1. monoclinic HfO2 (P21/c), fluorine at an interstitial site next to a niobium-for-hafnium substitution (F_i–Nb_Hf), charge +1, spin 1/2, about C1 symmetry, nucleus: Nb with 7 O at 1.90 to 2.28 Å, part of the defect, 3.88 Å from the atom with the most spin: DD-PBE0 on HSE06 geometries spin density integrated over the atom's Voronoi cell 0.000 electrons
2. 4H-SiC (P63mc), As on Si's site next to Be on Si's site, 4H polytype, charge 0, spin 1/2, on the hexagonal site of Si and the quasi-cubic site of Si, about C1 symmetry, nucleus: Si with 4 C at 1.86 to 1.90 Å, 1.86 Å from the atom with the most spin, the 2nd highest in isotropic coupling's size of 3 such: DFT-HSE06 spin density integrated over the atom's Voronoi cell 0.006 electrons, s contribution to the site's PAW-sphere spin magnetisation -0.003 electrons, l = 1 component of the spin population in the atom's PAW sphere -0.006 electrons, d-projected spin magnetization within the atom's PAW sphere 0.009 electrons